When cubic ZnS (F-43m) doped with Al on 3.12% of the Zn sites (8.0×10²⁰ cm⁻³) (neutral dopants in a periodic supercell, undoped r2SCAN lattice parameters, without SOC) is calculated with HSE06 on r²SCAN geometries (remark: this method missed its lab check; the sampled k-points may miss some valleys), the optical bandgap increase of the undoped host with as many excess electrons in a homogeneous neutralizing background is 1.065 eV, the electron optical effective mass (undoped host, same electron concentration, jellium background) is 0.419 m₀ and the unscreened ω_p of the jellium-compensated pristine host at equal electron concentration is 1.62 eV. We ran LAK on r²SCAN geometries on Zn₂SnO₄ (P₄₁₂₂) with a 3.12% Al fraction on the Zn sublattice (7.7×10²⁰ cm⁻³) (ordered neutral dopants, site CN = 6 (O neighbors), undoped-host lattice (r2SCAN), w/o SOC) (remark: the same calculation in HSE06 missed its lab check) and found that its rigid-band blue shift of the absorption edge of the undoped host at the same electron density is 0.942 eV, its electron effective mass from the plasma frequency (undoped host, rigid bands, same n) is 0.400 m₀ and its unscreened plasma frequency ħω_p (rigid-band model of the undoped host, same electron density) is 1.63 eV. We ran LAK on r²SCAN geometries on InN:Si (P6₃mc) with [Si] = 4.5×10²⁰ cm⁻³ (1.39% of In sites) (neutral dopants in a periodic supercell, undoped r2SCAN lattice parameters, without SOC) (remark: the same calculation in HSE06 missed its lab check) and found that its rigid-band blue shift of the absorption edge of the undoped host at the same electron density is 1.280 eV, its electron effective mass from the plasma frequency (undoped host, rigid bands, same n) is 0.325 m₀ and its unscreened plasma frequency ħω_p (rigid-band model of the undoped host, same electron density) is 1.37 eV. When GaSb (F-43m) with Ge on 1.56% of the Ga sites (2.7×10²⁰ cm⁻³) (periodic array of neutral dopants, at the undoped r2SCAN+rVV10 lattice, no spin-orbit coupling) is calculated with r2SCAN meta-GGA (remark: the same calculation in HSE06 missed its lab check; the sampled k-points may miss some valleys), the optical bandgap increase of the undoped host with as many excess electrons in a homogeneous neutralizing background is 0.454 eV, the electron optical effective mass (undoped host, same electron concentration, jellium background) is 0.152 m₀ and the unscreened ω_p of the jellium-compensated pristine host at equal electron concentration is 1.58 eV. We ran TASK on r²SCAN+rVV10 geometries on P-doped γ-InSe (space group R3m), 2% P on the Se sublattice, 3.4×10²⁰ cm⁻³ (bulk, neutral dopants in a periodic supercell, site with 3 In neighbors below the layer midplane (along z), pristine r2SCAN+rVV10 lattice constants, 3m site symmetry, SOC neglected) (remark: the same calculation in HSE06 missed its lab check; another form is close in energy, and other methods may prefer it) and found that its BM shift (undoped host, RBA, same hole density p) is 0.466 eV, its hole optical mass from rigid-band filling of the pure host to the same carrier concentration is 0.526 m₀ and its bare plasma energy for the same number of holes in the rigid bands of the undoped host is 0.944 eV. When Ga-doped wurtzite CdSe (P6₃mc) with 6.25% of the Cd sites replaced by Ga (1.1×10²¹ cm⁻³) (non-SOC calculation, ordered array of charge-neutral dopants, undoped r2SCAN+rVV10 cell parameters) is calculated with r2SCAN meta-GGA (remark: the same calculation in HSE06 missed its lab check), the rigid-band blue shift of the absorption edge of the undoped host at the same electron density is 1.556 eV, the electron effective mass from the plasma frequency (undoped host, rigid bands, same n) is 0.470 m₀ and the unscreened plasma frequency ħω_p (rigid-band model of the undoped host, same electron density) is 1.80 eV. We ran LAK on r²SCAN geometries on ZnO (P63mc) with V on 2.78% of the Zn sites (1.2×10²¹ cm⁻³) (periodic array of neutral dopants, at the undoped r2SCAN lattice, no spin-orbit coupling) (remark: the same calculation in HSE06 missed its lab check) and found that its rigid-band blue shift of the absorption edge of the undoped host at the same electron density is 1.319 eV, its electron effective mass from the plasma frequency (undoped host, rigid bands, same n) is 0.469 m₀ and its unscreened plasma frequency ħω_p (rigid-band model of the undoped host, same electron density) is 1.86 eV. When Cl-doped γ-InSe (space group R3m), 3.12% Cl on the Se sublattice, 5.3×10²⁰ cm⁻³ (bulk layered compound, periodically repeated neutral dopant, 3-fold In-coordinated site in the top half of its layer along z, undoped r2SCAN+rVV10 lattice parameters, scalar-relativistic) is calculated with TASK on r²SCAN+rVV10 geometries (remark: the same calculation in HSE06 missed its lab check), the rigid-band blue shift of the absorption edge of the undoped host at the same electron density is 0.831 eV, the electron effective mass from the plasma frequency (undoped host, rigid bands, same n) is 0.398 m₀ and the unscreened plasma frequency ħω_p (rigid-band model of the undoped host, same electron density) is 1.36 eV. We ran HSE06 on r²SCAN geometries on ZnSe (F-43m) with Cu on 6.25% of the Zn sites (1.4×10²¹ cm⁻³) (periodic array of neutral dopants, at the undoped r2SCAN lattice, no spin-orbit coupling) (remark: this method missed its lab check) and found that its BM shift (undoped host, RBA, same hole density p) is 0.441 eV, its hole optical mass from rigid-band filling of the pure host to the same carrier concentration is 0.693 m₀ and its bare plasma energy for the same number of holes in the rigid bands of the undoped host is 1.65 eV.